α-cristobalite SiO2(101) with 4.9 single silanols per nm², C atom (in a molecule with no bond to the surface; bonded to 3 H and C; one of 3 alike) of intact adsorbed (2,4-dimethylpentadienyl)(ethylcyclopentadienyl)ruthenium, coverage 0.61 per nm²
functional: r2SCAN ΔSCF on r2SCAN+rVV10 geometries
remark: not checked against measurements
core-level C 1s binding-energy shift (relative to C bonded to 3 H and C in gaseous Ru(EtCp)(dmpd), 1.50 Å from its heavy neighbour): -0.06 eV
initial-state part of the C 1s shift (relative to C bonded to 3 H and C in gaseous Ru(EtCp)(dmpd), 1.50 Å from its heavy neighbour): 0.55 eV
final-state (screening) part of the C 1s shift (relative to C bonded to 3 H and C in gaseous Ru(EtCp)(dmpd), 1.50 Å from its heavy neighbour): -0.61 eV